Simulation summary

* amorphous HfO2 surface with an OH density of 6.7 nm⁻², reaction O-H* + Hf(MeCp)2Me(OMe) → O-Hf(MeCp)2(OMe)* + CH4 (Hf(MeCp)2Me(OMe) = methoxo(methyl)bis(methylcyclopentadienyl)hafnium) at a full inhibitor layer of butylphosphonic acid (bound by BuPO3H2 + OH* → PC4H10O3* + H2O; 3.3 per nm²), 1.19 nm² supercell, gas pressure 10 Pa: transition-state theory on HSE06-D3(BJ)//r²SCAN+rVV10 (remark: not checked against measurements; a spectator ligand has slipped on or left its metal; an unconfirmed saddle; one patch of a glass that a learned potential made; with estimated vibrations) log10 of the forward rate constant from the adsorbed state (s⁻¹) at 250 °C -14.5
* TiN (100), bare, reaction [C5H7O2]* + Mo(NtBu)2(NMe2)2 → NMe2* + [C5H7O2]Mo(NtBu)2(NMe2)* (Mo(NtBu)2(NMe2)2 = bis(tert-butylimido)bis(dimethylamido)molybdenum) at a full inhibitor layer of acetylacetone (enol) (bound by Hacac → C5H7O2* + ½ H2; 3.4 per nm²), less one molecule per cell,, 1.78 nm² supercell, gas pressure 10 Pa: transition-state theory on rev-vdW-DF2//r²SCAN+rVV10 (remark: not checked against measurements; an unconfirmed saddle; with estimated vibrations) log10 of the forward rate constant from the adsorbed state (s⁻¹) at 250 °C -20.1
* amorphous SiO2 surface with an OH density of 4.1 nm⁻², reaction O-H* + Ru(tmm)(CO)3 → O-Ru(CO)3(tmm·H)* (Ru(tmm)(CO)3 = tricarbonyl(trimethylenemethane)ruthenium) at a full inhibitor layer of benzotriazole (bound by benzotriazole + OH* → C6H4N3* + H2O; 2.1 per nm²), 1.45 nm² supercell, gas pressure 10 Pa: transition-state theory on HSE06-D3(BJ)//r²SCAN+rVV10 (remark: not checked against measurements; one patch of a glass that a learned potential made; the slab has a lower form; with estimated vibrations) log10 of the forward rate constant from the adsorbed state (s⁻¹) at 250 °C -2.2
* amorphous Si2N2O (1.7 NH2/nm², 3.4 OH/nm², 3.4 NH/nm²), reaction O-H* + MoCl5 → O-MoCl4* + HCl at a full inhibitor layer of (dimethylamino)trimethylsilane (bound by SiMe3(NMe2) + H* → SiC3H9* + C2H7N; 2.5 per nm²), 1.18 nm² supercell, gas pressure 10 Pa: transition-state theory on optB88-vdW//r²SCAN+rVV10 (remark: not checked against measurements; its edge-sharing tetrahedra may be unusually reactive; one patch of a glass that a learned potential made; the slab has a lower form; with estimated vibrations) log10 of the forward rate constant from the adsorbed state (s⁻¹) at 400 °C -6.2
* bare Ru(0001) slab, reaction [C2H3O2]* + Ru(C6H6)(chd) → [C2H3O2]Ru(C6H6)* + chd (Ru(C6H6)(chd) = (benzene)(1,3-cyclohexadiene)ruthenium) at a full inhibitor layer of acetic acid (bound by AcOH → C2H3O2* + ½ H2; 7.6 per nm²), less one molecule per cell,, 1.57 nm² supercell, gas pressure 10 Pa: transition-state theory on rev-vdW-DF2//r²SCAN+rVV10 (remark: not checked against measurements; from a constrained structure, not a true saddle; with estimated vibrations) log10 of the forward rate constant from the adsorbed state (s⁻¹) at 250 °C -13.9
* bare W(110) slab, reaction [C5H14NSi]* + Ta(NMe2)5 → NMe2* + [C5H14NSi]Ta(NMe2)4* (Ta(NMe2)5 = pentakis(dimethylamido)tantalum) at a full inhibitor layer of (dimethylamino)trimethylsilane (bound by SiMe3(NMe2) → SiC5H14N* + ½ H2; 2.0 per nm²), 1.48 nm² supercell, gas pressure 10 Pa: transition-state theory on optB88-vdW//r²SCAN+rVV10 (remark: not checked against measurements; from a constrained structure, not a true saddle; with estimated vibrations) log10 of the forward rate constant from the adsorbed state (s⁻¹) at 250 °C -33.0
* bare Mo(110) slab, reaction [O]* + MoO2Cl2 → Cl* + [O]MoO2Cl* at a full inhibitor layer of acetic acid (bound by AcOH → C2H3O* + O* + ½ H2; 3.9 per nm²), 1.54 nm² supercell, gas pressure 10 Pa: transition-state theory on optB88-vdW//r²SCAN+rVV10 (remark: not checked against measurements; an unconfirmed saddle; with estimated vibrations) log10 of the forward rate constant from the adsorbed state (s⁻¹) at 400 °C 3.2
* a-Si3N4 with 4.3 NH2/nm² and 4.3 NH/nm², reaction [C2H2N3]* + Hf(NMe2)4 → NMe2* + [C2H2N3]Hf(NMe2)3 (Hf(NMe2)4 = tetrakis(dimethylamido)hafnium) at a full inhibitor layer of 1,2,4-triazole (bound by triazole + NH2* → C2H2N3* + NH3; 3.4 per nm²), less one molecule per cell,, 1.16 nm² supercell, gas pressure 10 Pa: transition-state theory on HSE06-D3(BJ)//r²SCAN+rVV10 (remark: not checked against measurements; its edge-sharing tetrahedra may be unusually reactive; one patch of a glass that a learned potential made; the slab has a lower form; with estimated vibrations) log10 of the forward rate constant from the adsorbed state (s⁻¹) at 250 °C -5.9
* amorphous Al2O3 with 7.2 OH per nm², reaction O-H* + MoCl5 → O-MoCl4* + HCl at a full inhibitor layer of methanethiol (bound by MeSH + OH* → CH3S* + H2O; 4.5 per nm²), less one molecule per cell,, 1.11 nm² cell, gas at 10 Pa: transition-state theory on rev-vdW-DF2//r²SCAN+rVV10 (remark: not checked against measurements; an unconfirmed saddle; one patch of a glass that a learned potential made; the slab has a lower form; with estimated vibrations) log10 of the forward rate constant from the adsorbed state (s⁻¹) at 400 °C -2.0
* amorphous TiO2 surface with an OH density of 4.1 nm⁻², reaction HfCp(OMe)3 → Hf(C5H5)(OMe)2* + OMe* (HfCp(OMe)3 = (cyclopentadienyl)trimethoxohafnium), 1.46 nm² supercell, gas pressure 10 Pa: transition-state theory on optB88-vdW//r²SCAN+rVV10 (remark: r2SCAN+rVV10 missed its lab check on sticking probabilities; one patch of a glass that a learned potential made; the saddle may be that of another motion; with estimated vibrations) log10 of the forward rate constant from the adsorbed state (s⁻¹) at 250 °C 8.2
* bare Cu(110) slab, reaction SiMe3(NMe2) → SiMe3* + NMe2* (SiMe3(NMe2) = (dimethylamino)trimethylsilane), 1.08 nm² supercell, gas pressure 10 Pa: transition-state theory on optB88-vdW//r²SCAN+rVV10 (remark: r2SCAN+rVV10 missed its lab check on sticking probabilities; a lower path may exist; with estimated vibrations) log10 of the forward rate constant from the adsorbed state (s⁻¹) at 250 °C -2.5
* amorphous Ta2O5 surface with an OH density of 4.7 nm⁻², reaction MoOCl4 → MoOCl3* + Cl* (with one of the surface's O pulled off it and onto the Mo), 1.27 nm² supercell, gas pressure 10 Pa: transition-state theory on ωB97M-V//r²SCAN+rVV10 (remark: r2SCAN+rVV10 missed its lab check on sticking probabilities; a lower path may exist; includes a surface proton's move; one patch of a glass that a learned potential made; the slab has a lower form; with estimated vibrations) log10 of the forward rate constant from the adsorbed state (s⁻¹) at 250 °C 9.4
* H-passivated Si(100)-2×1 with each dimer atom bonded to one H, reaction Si2H6 → SiH2(SiH3)* + H* (opening one of the surface's Si-Si bonds), 1.18 nm² supercell, gas pressure 10 Pa: transition-state theory on optB88-vdW//r²SCAN+rVV10 (remark: r2SCAN+rVV10 missed its lab check on sticking probabilities; with estimated vibrations) log10 of the forward rate constant from the adsorbed state (s⁻¹) at 250 °C -7.9
* bare Co(0001), reaction [C6H17N2Si]* + CoCp2 → C5H5* + [C6H17N2Si]Co(C5H5)* (CoCp2 = bis(cyclopentadienyl)cobalt) at a full inhibitor layer of bis(dimethylamino)dimethylsilane (bound by SiMe2(NMe2)2 → SiC6H17N2* + ½ H2; 0.7 per nm²), 1.47 nm² cell, gas at 10 Pa: transition-state theory on rev-vdW-DF2//r²SCAN+rVV10 (remark: not checked against measurements; with estimated vibrations) log10 of the forward rate constant from the adsorbed state (s⁻¹) at 250 °C -1.2